amorphous InGaZnO$_4$ generated with a cooling rate of 3 K/ps, O atom (bonded to 2 In and 2 Zn; 3.08 Å from the defect) at an O vacancy holding one H (charge -1; as H on metal; the missing O was bonded to 2 Ga and 2 Zn; nearest metals Zn at 1.3 Å, Zn at 1.6 Å, Ga at 2.3 Å, In at 2.8 Å and Ga at 3.2 Å) by LAK on r²SCAN geometries (remark: such values missed their lab check; a learned potential made the glass; it may ionize in a larger cell; metals trap two of the electrons, and in HSE06 such forms are almost never as stable as charge +1; the sign means little, as η is near 1) -> ¹⁷O quadrupolar coupling constant C_Q -2.47 MHz